First-principles data

Compound  Space group  Theory  Remark  net magnetization [μB/atom]
Sn5Se6  C2/m, No. 12  vdW-DF-cx  -  0.0
Mn5PdS8  C2/m, No. 12  r2SCANh  the magnetic order is undecided  0.0
Zr4C3  C2/m, No. 12  r²SCAN  -  0.0
Lu6WO12  R-3, No. 148  HSE  -  0.0